Computed values

We ran harmonic transition-state theory on r²SCAN+rVV10//rev-vdW-DF2 on the reaction NH3* + O* → NH2* + OH* on Ni/Si-terminated NiSi(010) (axes b < a < c) (remark: the same calculation in rev-vdW-DF2 missed its lab check on barriers) and found that its log10 of the forward rate constant in s⁻¹ (200 °C, per site at unit coverages) is 6.4, its log10 of the forward rate constant in s⁻¹ (300 °C, per site at unit coverages) is 7.4, its log10 of the forward rate constant in s⁻¹ (400 °C, per site at unit coverages) is 8.1 and its log10 of the backward rate constant in s⁻¹ (300 °C, per site at unit coverages) is 8.2.

We ran harmonic transition-state theory on rev-vdW-DF2 on *Ir(CH2CHCH2)2 + *H → *Ir(CH2CHCH2) + *CH3CHCH2 on the mixed Al/Ir-terminated IrAl(110) surface (remark: this method missed its lab check on barriers; a bond is so stretched that an adsorbate may be little more than its pieces; the path may not begin at the reactant's pose) and found that its log10 of the forward rate constant in s⁻¹ (200 °C, per site at unit coverages) is 3.3, its log10 of the forward rate constant in s⁻¹ (300 °C, per site at unit coverages) is 5.0 and its log10 of the forward rate constant in s⁻¹ (400 °C, per site at unit coverages) is 6.1.

We ran harmonic transition-state theory on RPBE//rev-vdW-DF2 on AlH(CH2CHCH2)(ads) → AlH(ads) + CH2CHCH2(ads) on mixed-terminated (Al/Rh) RhAl(110) and found that its log10 of the forward rate constant in s⁻¹ (200 °C) is -3.1, its log10 of the forward rate constant in s⁻¹ (300 °C) is -0.6, its log10 of the forward rate constant in s⁻¹ (400 °C) is 1.2 and its log10 of the backward rate constant in s⁻¹ (300 °C, per site at unit coverages) is 2.8.

We ran harmonic transition-state theory on RPBE//rev-vdW-DF2 on the reaction Al(CH3CH(CH2)CH3)(EtCp)* → Al(CH3CH(CH2)CH3)* + (EtCp)* on Al-terminated RuAl(100) and found that its log10 of the forward rate constant in s⁻¹ (200 °C) is 5.8, its log10 of the forward rate constant in s⁻¹ (300 °C) is 7.1, its log10 of the forward rate constant in s⁻¹ (400 °C) is 8.1 and its log10 of the backward rate constant in s⁻¹ (300 °C, per site at unit coverages) is 5.6.

When the reaction CH3CCH2* + O* → CH3CCH* + OH* on Mo(110) is calculated with harmonic transition-state theory on RPBE//rev-vdW-DF2 (remark: a lower path, on which other bonds change too, may exist), the log10 of the forward rate constant in s⁻¹ (200 °C, per site at unit coverages) is 1.1, the log10 of the forward rate constant in s⁻¹ (300 °C, per site at unit coverages) is 3.3, the log10 of the forward rate constant in s⁻¹ (400 °C, per site at unit coverages) is 4.8 and the log10 of the backward rate constant in s⁻¹ (300 °C, per site at unit coverages) is 2.6.

We ran harmonic transition-state theory on RPBE//rev-vdW-DF2 on the F-transfer step from adsorbed PF2 to the Ir(111) surface, PF2* → PF* + F* and found that its log10 of the forward rate constant in s⁻¹ (200 °C) is 1.5, its log10 of the forward rate constant in s⁻¹ (300 °C) is 3.5, its log10 of the forward rate constant in s⁻¹ (400 °C) is 4.9 and its log10 of the backward rate constant in s⁻¹ (300 °C, per site at unit coverages) is 8.4.

We ran harmonic transition-state theory on optB88-vdW//rev-vdW-DF2 on the reaction Ti(N(CH3)2)2(CH3)Cl* + H* → Ti(N(CH3)2)2Cl* + CH4* on Al-terminated Al3Ti(110) (remark: the same calculation in rev-vdW-DF2 missed its lab check on barriers) and found that its log10 of the forward rate constant in s⁻¹ (200 °C, per site at unit coverages) is 5.4, its log10 of the forward rate constant in s⁻¹ (300 °C, per site at unit coverages) is 6.8, its log10 of the forward rate constant in s⁻¹ (400 °C, per site at unit coverages) is 7.9 and its log10 of the backward rate constant in s⁻¹ (300 °C, per site at unit coverages) is -2.5.

We ran harmonic transition-state theory on RPBE//rev-vdW-DF2 on SiO* → O* + Si* on Ru(10-11) and found that its log10 of the forward rate constant in s⁻¹ (200 °C) is 8.6, its log10 of the forward rate constant in s⁻¹ (300 °C) is 9.3, its log10 of the forward rate constant in s⁻¹ (400 °C) is 9.9, its log10 of the backward rate constant in s⁻¹ (300 °C, per site at unit coverages) is 4.4 and its log10 of the reaction probability per collision from the gas (300 °C) is 0.0.

When the bond-breaking step that turns adsorbed Ti(NH3)Br3 into adsorbed Ti(NH3)Br2 plus bromine adatom on N/Ti-terminated TiN(100) is calculated with harmonic transition-state theory on RPBE//rev-vdW-DF2, the log10 of the forward rate constant in s⁻¹ (200 °C) is 6.9, the log10 of the forward rate constant in s⁻¹ (300 °C) is 8.0, the log10 of the forward rate constant in s⁻¹ (400 °C) is 8.8 and the log10 of the backward rate constant in s⁻¹ (300 °C, per site at unit coverages) is 9.9.

When the reaction CHOH* → HCO* + H* on Si-terminated tetragonal WSi2(112) is calculated with harmonic transition-state theory on optB88-vdW//rev-vdW-DF2 (remark: the same calculation in rev-vdW-DF2 missed its lab check on barriers; the surface itself rearranges), the log10 of the forward rate constant in s⁻¹ (200 °C) is 6.3, the log10 of the forward rate constant in s⁻¹ (300 °C) is 7.6 and the log10 of the forward rate constant in s⁻¹ (400 °C) is 8.5.

When the B-transfer step from adsorbed BOH to the W(110) surface, BOH* → OH* + B* is calculated with harmonic transition-state theory on r²SCAN+rVV10//rev-vdW-DF2 (remark: the same calculation in rev-vdW-DF2 missed its lab check on barriers), the log10 of the forward rate constant in s⁻¹ (200 °C) is -1.2, the log10 of the forward rate constant in s⁻¹ (300 °C) is 1.1, the log10 of the forward rate constant in s⁻¹ (400 °C) is 2.7 and the log10 of the backward rate constant in s⁻¹ (300 °C, per site at unit coverages) is 1.3.

We ran harmonic transition-state theory on r²SCAN+rVV10//rev-vdW-DF2 on CH2NH2_ads → CH2NH_ads + H_ads on silicon-terminated CoSi2(111) (remark: the same calculation in rev-vdW-DF2 missed its lab check on barriers) and found that its log10 of the forward rate constant in s⁻¹ (200 °C) is 2.9, its log10 of the forward rate constant in s⁻¹ (300 °C) is 4.6, its log10 of the forward rate constant in s⁻¹ (400 °C) is 5.9 and its log10 of the backward rate constant in s⁻¹ (300 °C, per site at unit coverages) is 0.2.